{"compound": "trigonal ordered Ge0.5Si0.5O2", "space_group": "No. 164", "system": "at 4 GPa", "method": "PBE", "remark": "doubtful", "hole eff. mass (directional harmonic avg.) [mₑ]": 1.931}
{"compound": "matlockite-type BaFI", "space_group": "P4/nmm", "system": "+0.8% uniaxial strain along [100]", "method": "PBE+D3", "remark": "doubtful", "hole eff. mass (directional harmonic avg.) [mₑ]": 0.893}
{"compound": "tetragonal Ge1 O4 Ti1", "space_group": "No. 113", "system": "+1.6% biaxial strain in the (001) plane", "method": "GLLB-SC", "remark": "doubtful: the differences between the cells may be largely numerical noise or rounding", "hole eff. mass (directional harmonic avg.) [mₑ]": 2.340}
{"compound": "trigonal ordered Sn0.25Ge0.25Si0.5O2", "space_group": "No. 143", "system": "+0.8% biaxial strain in the (0001) plane", "method": "PBE+D3", "hole eff. mass (directional harmonic avg.) [mₑ]": 2.357, "E_strain [meV per atom]": 0.441, "half-trace of the in-plane stress tensor (compression negative) [GPa]": 0.492}
{"compound": "rhombohedral Ag1 O6 Sb1 Ti2", "space_group": "No. 146", "method": "PBE", "hole eff. mass (directional harmonic avg.) [mₑ]": 1.542}
{"compound": "rhombohedral NiO (nickel oxide)", "space_group": "No. 166", "system": "+3% biaxial strain in the (11-20) plane", "method": "PBEsol", "remark": "doubtful", "hole eff. mass (directional harmonic avg.) [mₑ]": 3.987, "expt.": "unstrained NiO (rocksalt, Fm-3m): hole mass = 6 m_e"}
{"compound": "monoclinic H2 Li2 O1 S1", "space_group": "No. 6", "method": "PBE", "remark": "doubtful", "hole eff. mass (directional harmonic avg.) [mₑ]": 0.760}
{"compound": "tetragonal Cd1 O2 Sn1", "space_group": "No. 129", "system": "at 1 GPa", "method": "LDA", "hole eff. mass (directional harmonic avg.) [mₑ]": 0.830}
{"compound": "orthorhombic N4 Si2 Sn1", "space_group": "No. 74", "method": "r²SCAN", "hole eff. mass (directional harmonic avg.) [mₑ]": 0.641}
{"compound": "MnBiSbTe4", "system": "sheet, +1.2% biaxial strain in its plane", "method": "PBE", "hole eff. mass (directional harmonic avg.) [mₑ]": 0.301, "maximum spin magnetic moment on a single atom [μ_B]": 4.098, "E_strain [meV per atom]": 1.735, "average in-plane stress (tensile positive) [N/m]": 1.098}
{"compound": "rhombohedral ordered CdS0.8Se0.2", "space_group": "No. 160", "method": "PBE+D3", "hole eff. mass (directional harmonic avg.) [mₑ]": 0.304}
{"compound": "KYO2", "space_group": "R-3m", "method": "PBE", "hole eff. mass (directional harmonic avg.) [mₑ]": 1.072}
{"compound": "cubic Ca1 O6 Pb1 Sn1 Ti1", "space_group": "No. 216", "method": "PBEsol", "remark": "doubtful", "hole eff. mass (directional harmonic avg.) [mₑ]": 1.310}
{"compound": "Mg2TiGeO6", "space_group": "R3", "method": "mBJ", "hole eff. mass (directional harmonic avg.) [mₑ]": 1.998}
{"compound": "monoclinic SiO2 (silica)", "space_group": "No. 15", "method": "PBEsol", "remark": "doubtful", "hole eff. mass (directional harmonic avg.) [mₑ]": 2.552}
{"compound": "trigonal ordered In0.25Ga0.75Te0.125Se0.875", "space_group": "No. 156", "system": "+5.4% shear strain between [1-100] and [0001]", "method": "PBE+D3(BJ)", "hole eff. mass (directional harmonic avg.) [mₑ]": 0.148, "E_strain [meV per atom]": -0.547, "shear component of the stress tensor [GPa]": -0.146}
{"compound": "hexagonal InS (indium monosulfide)", "space_group": "No. 186", "method": "PBEsol+D3(BJ)", "hole eff. mass (directional harmonic avg.) [mₑ]": 0.216}
{"compound": "HfGeO4", "space_group": "P4/nbm", "method": "r²SCAN", "remark": "doubtful", "hole eff. mass (directional harmonic avg.) [mₑ]": 2.047}
{"compound": "tetragonal ordered GaP0.25As0.75", "space_group": "No. 121", "system": "-4.5% biaxial strain in the (001) plane, other dimensions held", "method": "TASK", "hole eff. mass (directional harmonic avg.) [mₑ]": 0.192}
{"compound": "monoclinic ordered Ge1.5Si1.5N4", "space_group": "No. 6", "system": "+1% uniaxial strain along [001], other dimensions held", "method": "rev-vdW-DF2", "remark": "doubtful", "hole eff. mass (directional harmonic avg.) [mₑ]": 1.273}
{"compound": "trigonal Al1 Ga2 N3", "space_group": "No. 156", "method": "GLLB-SC", "hole eff. mass (directional harmonic avg.) [mₑ]": 0.510}
{"compound": "LuSc2AlN4", "space_group": "I-4m2", "method": "PBE", "remark": "doubtful: the gap is so narrow that the bands may be inverted", "hole eff. mass (directional harmonic avg.) [mₑ]": 0.286}
{"compound": "rhombohedral Al2 Ga5 O12 Y1", "space_group": "No. 146", "method": "vdW-DF", "hole eff. mass (directional harmonic avg.) [mₑ]": 3.443}
{"compound": "Pb2LaNbO6", "space_group": "C2/m", "system": "+1% biaxial strain in the (010) plane", "method": "PBE", "remark": "doubtful", "hole eff. mass (directional harmonic avg.) [mₑ]": 0.899}